First-principles data

Calculations on BiSi2O4 [C2] with r2SCAN+rVV10 yield a mass per unit volume of 4.51 g/cm^3, a ΔE vs. competing phases of 71 meV/atom, a cohesion energy of 5.92 eV per atom and a DOS(EF) of 0.04 per eV per atom. With r2SCAN, we obtain for Ra2SiO4 [C2/c] a ΔHf of -3.08 eV per atom.